r2SCAN predicts that Na2HoMoO4(PO4) (space group Ibca) has a density of 4.19 g/cm³ and an energy above competing phases of 21 meV/atom.

r2SCAN predicts that TiMnAs2 (space group P-3m1) has a density of 6.02 g/cm³, an energy above competing phases of -25 meV/atom, a cohesive energy of 4.19 eV/atom and a states at Fermi level of 0.43 per eV per atom.

r2SCAN predicts that Ho2Ni2Bi (space group Cmmm) has a density of 10.58 g/cm³, an energy above competing phases of 84 meV/atom and a states at Fermi level of 0.54 per eV per atom.

r2SCAN gives CaPt5 (space group P6/mmm) a density of 15.49 g/cm³, an energy above competing phases of -27 meV/atom, a cohesive energy of 5.65 eV/atom and a states at Fermi level of 0.53 per eV per atom.

r2SCAN gives ScFeGa5 (space group P4/mmm) a density of 6.58 g/cm³, an energy above competing phases of -12 meV/atom, a cohesive energy of 3.63 eV/atom and a states at Fermi level of 0.26 per eV per atom.

r2SCAN+U gives CrVW2O8 (space group C2/m) a density of 7.67 g/cm³ and an energy above competing phases of -2 meV/atom.

r2SCAN gives AgMg2InS4 (space group Cm) a density of 3.52 g/cm³, an energy above competing phases of 37 meV/atom and a cohesive energy of 3.65 eV/atom.

r2SCAN gives SrCaSn (space group Pnma) a density of 3.90 g/cm³, an energy above competing phases of -36 meV/atom and a cohesive energy of 3.19 eV/atom.

r2SCAN predicts that Ho2MgTe4 (space group Fd-3m) has a density of 5.90 g/cm³ and an energy above competing phases of 9 meV/atom.

HSE06+D3 predicts that Er2SiI2 (space group R-3m) has a density of 6.86 g/cm³ and an energy above competing phases of -23 meV/atom.

r2SCAN+rVV10 predicts that La2ZrN (space group Immm) has a density of 6.17 g/cm³, an energy above competing phases of 196 meV/atom, a cohesive energy of 5.63 eV/atom and a states at Fermi level of 0.78 per eV per atom.

r2SCAN predicts that Hf4AlSi (space group P4/mcc) has a density of 10.99 g/cm³, an energy above competing phases of 20 meV/atom, a cohesive energy of 6.17 eV/atom and a states at Fermi level of 0.63 per eV per atom.